DFT results

Crystal; Symmetry; Functional; Result
MoPt3; Pmmn; GGA-PBEsol; density of states within about 0.2 eV of the Fermi level 0.718 states/eV per atom
Ga4N3P; No. 156; r2SCAN meta-GGA; density of states within about 0.2 eV of the Fermi level 0.045 states/eV per atom
intermetallic TiCu2Ga; No. 225; r2SCAN meta-GGA; "density of states within about 0.2 eV of the Fermi level 0.397 states/eV per atom; mean Fermi velocity 5.252 10⁵ m/s; Drude plasma energy (mean over directions) 4.846 eV; resistivity times mean free path, ρλ (mean over directions) 11.54 10⁻¹⁶ Ω m²"
TiVGe; P-62m; mBEEF; "density of states within about 0.2 eV of the Fermi level 0.653 states/eV per atom; spin polarisation near the Fermi level -3.62 %; largest spin moment on one atom 1.756 μB; energy relative to the P4/nmm structure 61.80 meV/atom"